Calculated properties

compound; space group; system; functional; workfunction [eV]; observed
Co3CdN (cobalt cadmium nitride); No. 221; (111) surface plane, Co3Cd termination above N; r2SCAN; 4.65; -
A15 V3Au (110) surface; No. 223; Au termination above V; r2SCAN; 4.29; -
Zr10Ga6N; P-31m; (0001) surface, ending in half a plane of Zr over 3 Ga; r2SCAN; 3.42; -
Sr3Ga3Al; C2/m; (20-1) surface, ending in Sr over Sr and SrGa; r2SCAN; 2.46; -
Fe2CuGe2; Pmma; (001) surface, ending in half a plane of Cu over Fe; r2SCAN; 4.43; -
NiPdP; P-62m; (11-21) surface, ending in 2 P over 2 Pd; r2SCAN; 4.98; -
LaMgPt intermetallic; No. 189; (11-20) surface plane, half a layer of Mg termination above 2 La; r2SCAN; 2.61; -
Magnéli phase V5O9; P-1; (001) surface, ending in O over V2O; r2SCAN; 4.43; -
dinickel silicide (11-20) surface; No. 189; Ni termination above 3 Si; r2SCAN; 4.91; Ni2Si (Pnma): work function = 4.94 eV
LaMg5Ir2 intermetallic; No. 71; (011) surface plane, half a layer of Mg termination above Ir; r2SCAN; 3.29; -
L12 scandium trialuminide (110) surface; -; half a layer of Al termination above ScAl; r2SCAN; 4.00; -
eta-carbide-type Zr4Pd2O (110) surface; -; 0.5 Pd (out of Zr2Pd) termination above Zr3Pd2O; r2SCAN; 3.65; -
L10 VPt (001) surface; -; Pt termination above V; r2SCAN; 4.70; -
α-divanadium carbide (010) surface; -; V2C termination above V2C; r2SCAN; 3.67; -
dicobalt boride (110) surface; No. 140; 2 Co termination above Co; r2SCAN; 4.72; -
MnFe3Al2; Cmmm; (110) surface, ending in Fe over Mn; r2SCAN; 3.73; -
HfZrAu2Ga2 intermetallic; No. 187; (0001) surface plane, Au termination above Ga; r2SCAN; 4.88; -
SrMg2InGe (strontium magnesium indium germanide); No. 107; (103) surface plane, Mg termination above In; r2SCAN; 3.63; -
CaAg2; Imma; (101) surface, ending in 2 Ag over Ca; r2SCAN; 3.94; -
Mg2Ir5SiB2 (210) surface; No. 127; 2 Ir termination above 2 B; r2SCAN; 5.25; -
YAgSn; P63mc; (0001) surface, ending in half a plane of Y over Sn; r2SCAN; 2.72; -
L12 NbRu3 (110) surface; -; NbRu termination above 2 Ru; r2SCAN; 4.14; -
Sc3Zn3O (scandium zinc oxide); No. 227; (110) surface plane, half a layer of Zn termination above Sc2Zn3O; r2SCAN; 3.61; -
trichromium silicide (110) surface; No. 223; Si termination above Cr; r2SCAN; 4.84; Cr3Si (phase not stated): work function = 3.23 eV (1400 K, thermionic emission)